Formula  Symmetry  Functional  Remark  Result
Y2MgTiN  P4/mmm  r2SCAN meta-GGA  -  real part of the dielectric function at 633 nm 4.0; imaginary permittivity ε″ at 633 nm 15
BaCu2Zn3  Cmcm  r2SCAN meta-GGA  -  imaginary part of the interband dielectric function at 0.5 eV 106; imaginary part of the interband dielectric function at 0.75 eV 80; imaginary part of the interband dielectric function at 1 eV 41; imaginary part of the interband dielectric function at 1.25 eV 26; imaginary part of the interband dielectric function at 1.5 eV 19; imaginary part of the interband dielectric function at 2 eV 13
CaAgBi  Pnma  r2SCAN+rVV10  -  CIELAB lightness L* 76; a* coordinate in CIELAB color space -1; yellowness (b*) -4; metric chroma C*ab 4
CdF12Mg3Rb2  R-3m  r2SCAN meta-GGA  -  Cd local moment 0.31 Bohr magnetons
C8HKN4O2  P2_1/c  HSE06 hybrid DFT  -  calculated minimum vertical gap between the valence and conduction bands 2.36 eV; calculated electronic band gap Eg with SOC included 2.20 eV
Rh2FeSn  I4/mmm  r2SCAN meta-GGA  -  volume per atom 14.9 Å³ per atom
Fr2NaHoCl6  Fm-3m  r2SCAN+rVV10  4f levels left out  energy above the convex hull 0.0 meV per atom; crystal density 4.62 g/cm3; formation energy E_f calculated with spin–orbit coupling (SOC) -2.522 eV per atom
Cd2BiI  I-42d  r2SCAN+rVV10 shifted to the HSE06 gap  -  calculated absorption threshold measured from the band-gap energy 0.10 eV; photon energy hν at the 10 per micron onset of direct absorption 1.91 eV; direct absorption coefficient at 589 nm 17 per μm; ideal PCE at 0.5 μm absorber thickness (direct transitions only) 15.8 %
YRh2Ga  R-3m  r2SCAN meta-GGA  -  plasma frequency ωp 2.78 eV; √⟨v_F²⟩ 3.32 ×10⁵ m/s; interconnect figure of merit ρλ 23.0 ×10⁻¹⁶ Ω m²; lowest Drude plasma frequency 2.32 eV; maximum plasma frequency 3.53 eV; figure of merit ρλ along the optimal transport axis 14.9 ×10⁻¹⁶ Ω m²
CsLi6O6Ta  R-3m  r2SCAN meta-GGA  -  minimum Li–O interatomic distance 1.96 Å; minimum Ta–O interatomic distance 2.02 Å; minimum Cs–Li interatomic distance 3.00 Å
BaRu2Si2  Fddd  r2SCAN meta-GGA  -  imaginary part of the interband dielectric function at 0.5 eV 38; imaginary part of the interband dielectric function at 0.75 eV 27; imaginary part of the interband dielectric function at 1 eV 23; imaginary part of the interband dielectric function at 1.25 eV 17; imaginary part of the interband dielectric function at 1.5 eV 14; imaginary part of the interband dielectric function at 2 eV 14
C12H6Br4O4S  C2/c  r2SCAN+rVV10  -  minimum H–O interatomic distance 0.98 Å; minimum C–H interatomic distance 1.08 Å; minimum C–O interatomic distance 1.33 Å; C–C nearest-neighbor distance 1.38 Å; minimum O–S interatomic distance 1.45 Å; minimum C–Br interatomic distance 1.88 Å